DFT results

amorphous TiO2 with 4.1 OH per nm², TiCl4 adsorbed on a full inhibitor layer of bis(dimethylamino)dimethylsilane (bound by SiMe2(NMe2)2 + H* → SiC4H12N* + C2H7N; 2.0 per nm²), less one molecule per cell,, 1.46 nm² cell by transition-state theory on rev-vdW-DF2//r2SCAN+rVV10 (remark: not checked against measurements; one patch of a glass that a learned potential made; with estimated vibrations) → Arrhenius parameter Ea of molecular desorption at 250 °C 0.82 eV, log10[k_des,mol (s⁻¹)] at 150 °C 7.2, log10[k_des,mol (s⁻¹)] at 250 °C 9.1, log10[k_des,mol (s⁻¹)] at 350 °C 10.4
amorphous SiO2 with 4.1×10¹⁴ OH/cm², MoOF4 adsorbed on a full inhibitor layer of bis(dimethylamino)dimethylsilane (bound by SiMe2(NMe2)2 + H* → SiC4H12N* + C2H7N; 2.1 per nm²), A = 1.45 nm² per cell by transition-state theory on HSE06-D3(BJ)//r2SCAN+rVV10 (remark: not checked against measurements; one patch of a glass that a learned potential made; the slab has a lower form; with estimated vibrations) → Arrhenius parameter Ea of molecular desorption at 400 °C 0.96 eV, log10[k_des,mol (s⁻¹)] at 250 °C 8.9, log10[k_des,mol (s⁻¹)] at 400 °C 10.9, log10[k_des,mol (s⁻¹)] at 550 °C 12.2